{"compound": "Nb2Ti", "space_group": "I4/mmm", "system": "Zr-on-Ti substitution (Zr_Ti), substitution level 1/9", "method": "BEEF-vdW", "electronic density of states near the Fermi level (within about 0.4 eV) [states/eV per atom]": 1.619}
{"compound": "TiTa3V8", "space_group": "P3m1", "method": "HSE12", "electronic density of states near the Fermi level (within about 0.4 eV) [states/eV per atom]": 0.907}
{"compound": "Hf2Cr4Ge5", "space_group": "Ibam", "method": "DFT (PBEsol)", "electronic density of states near the Fermi level (within about 0.4 eV) [states/eV per atom]": 0.783}
{"compound": "HfCu8In3", "space_group": "P1", "system": "neutral In vacancy (next to 12 Cu, 3 Hf and 1 In), 36-atom cell", "method": "DFT (PBEsol)", "electronic density of states near the Fermi level (within about 0.4 eV) [states/eV per atom]": 0.293}
{"compound": "HfCo5", "space_group": "F-43m", "system": "neutral Co-on-Hf antisite, 24-atom cell", "method": "DFT (PBEsol)", "electronic density of states near the Fermi level (within about 0.4 eV) [states/eV per atom]": 1.310, "spin polarization ratio near the Fermi energy [%]": -65.02, "total spin magnetic moment of the cell [μB]": 30.7, "largest single-site spin moment (m_max) [μB]": 1.769}
{"compound": "MoSi2-type Ti2Pd", "space_group": "I4/mmm", "system": "W substituting for Ti, 1 in 18", "method": "DFT (PBEsol)", "electronic density of states near the Fermi level (within about 0.4 eV) [states/eV per atom]": 0.836}
{"compound": "Zn3Cu2Rh2", "space_group": "R-3m", "method": "LDA (VWN)", "electronic density of states near the Fermi level (within about 0.4 eV) [states/eV per atom]": 0.503}
{"compound": "B20 AlPt", "system": "Mg-on-Al substitution (Mg_Al), x_Mg = 12.5%", "method": "r²SCAN+SOC", "electronic density of states near the Fermi level (within about 0.4 eV) [states/eV per atom]": 0.301}